DFT results

According to TASK, interstitial H near the interface of nitrided SiO2 on Si(110) (5.1 Å into the amorphous SiO2 from interface 2, bonded to 1 O at charge +1, bonded to 1 Si at charge -1) (remark: one site in one model; one charge is only metastable; its depth differs with its charge; the same calculation in HSE06 missed its lab check) has a trap energy E_T − E_V for the +1/0 transition, referenced to the Si valence band of 1.17 eV and a trap energy E_T − E_V for the 0/-1 transition, referenced to the Si valence band of -0.50 eV.